First-principles data

clean Cu(100), ordered monolayer of the phosphonic acid C10H6F17O3P (R-PO(OH)2 → RPO3H* + ½ H2, R = 1H,1H,2H,2H-perfluorodecyl); rev-vdW-DF2 (remark: not checked against measurements; a small difference, which magnifies errors); incremental reaction energy per added molecule (2.25 → 2.63 nm⁻², negative if exothermic) -3.0 eV; incremental reaction energy per added molecule (2.63 → 3.16 nm⁻², negative if exothermic) -1.4 eV
a-HfO2 with an OH site density of 6.7 sites/nm², inhibitor layer of acetic acid (bound by AcOH + OH* → C2H3O2* + H2O), slab cell with a surface area of 1.19 nm²; r2SCAN+rVV10 (remark: this method missed its lab check on layers' densities and losses; one patch of a glass that a learned potential made); reaction energy per molecule for raising the grafting density from 0 to 0.8 nm⁻² -0.56 eV; reaction energy per molecule for raising the grafting density from 0.8 to 1.7 nm⁻² -0.50 eV; reaction energy per molecule for raising the grafting density from 1.7 to 2.5 nm⁻² -0.58 eV; reaction energy per molecule for raising the grafting density from 2.5 to 3.3 nm⁻² -0.58 eV; reaction energy per molecule for raising the grafting density from 3.3 to 4.2 nm⁻² -0.62 eV; reaction energy per molecule for raising the grafting density from 4.2 to 5 nm⁻² -0.05 eV
a-SiO2 with an OH site density of 4.1 sites/nm², inhibitor layer of (dimethylamino)trimethylsilane (bound by SiMe3(NMe2) + H* → SiC3H9* + C2H7N), slab cell with a surface area of 1.45 nm²; optB88-vdW//r2SCAN+rVV10 (remark: r2SCAN+rVV10 missed its lab check on layers' densities and losses; one patch of a glass that a learned potential made; the slab has a lower form); reaction energy per molecule for raising the grafting density from 0 to 0.7 nm⁻² -1.11 eV; reaction energy per molecule for raising the grafting density from 0.7 to 1.4 nm⁻² -1.17 eV; reaction energy per molecule for raising the grafting density from 1.4 to 2.1 nm⁻² -0.92 eV; reaction energy per molecule for raising the grafting density from 2.1 to 2.8 nm⁻² -0.72 eV; reaction energy per molecule for raising the grafting density from 2.8 to 3.4 nm⁻² -0.27 eV
clean Ru(0001), ordered monolayer of the carboxylic acid C11H5F17O2 (R-COOH → RCOO* + ½ H2, R = 1H,1H,2H,2H-perfluorodecyl); BEEF-vdW on rev-vdW-DF2 geometries (remark: not checked against measurements; a small difference, which magnifies errors); incremental reaction energy per added molecule (2.27 → 2.65 nm⁻², negative if exothermic) -3.1 eV; incremental reaction energy per added molecule (2.65 → 3.17 nm⁻², negative if exothermic) -1.8 eV
bare (0001)-oriented α-Al2O3 substrate, ordered monolayer of the phosphonic acid C11H23O3P (R-PO(OH)2 → RPO3H* + H*, R = undec-10-enyl, H* on a surface anion); BEEF-vdW on rev-vdW-DF2 geometries (remark: not checked against measurements; a small difference, which magnifies errors; at one density or more, protons moved, so the layer isn't quite the equation's product; at one density or more, includes a rearrangement of the surface); incremental reaction energy per added molecule (2.56 → 3.41 nm⁻², negative if exothermic) -2.3 eV; incremental reaction energy per added molecule (3.41 → 5.11 nm⁻², negative if exothermic) -2.0 eV